CdI2-type NiO2
functional: MGGAC
remark: doubtful
directional harmonic mean hole mass ⟨1/mh*⟩⁻¹: 2.167 m_0

Sr3Cr2S8 [#166]
functional: PBEsol
E_form: -1.16 eV/atom

NbPt [#10], lattice fixed to that of NbRh
functional: SCAN
mean density of states in a window of roughly ±0.2 eV centred on EF: 0.519 states/eV per atom

Y3In5 [#65]
functional: r2SCAN
Debye temperature from elastic constants: 248.0 K